DFT results

According to r²SCAN, Mg diffusion along the coincidence interface of Cu(111) with N-terminated wurtzite AlN(000-1) (13:9 lattice match, 13.9° rotation, strains of -2.2% and -2.2% in AlN) (remark: this method missed its lab check; an idealized interface; the cell's two interfaces act on each other across the thin layer) has a migration barrier of the pair of substitutional Mg and a vacancy on Cu sites (along [-101]) of 1.66 eV, a migration barrier of the pair of substitutional Mg and a vacancy on Cu sites (along [1-21]) of 1.66 eV, a migration barrier of the Mg interstitial or interstitialcy (along [-101]) of 1.29 eV and a migration barrier of the Mg interstitial or interstitialcy (along [1-21]) of 1.29 eV.